Compound	Space group	System	Functional	Remark	Distance from the Rh atom to its nearest neighbour, F (charge +2) [Å]	Displacement of the Rh atom from the lattice site (charge +2) [Å]	Distance from the Rh atom to its nearest neighbour, F (charge +1) [Å]	Displacement of the Rh atom from the lattice site (charge +1) [Å]	Distance from the Rh atom to its nearest neighbour, F (charge 0) [Å]	Displacement of the Rh atom from the lattice site (charge 0) [Å]
alpha-aluminum trifluoride	R-3c, rhombohedral	Rh_Al center	r²SCAN	this charge state isn't settled	1.86	0.01	1.91	0.00	1.97	0.01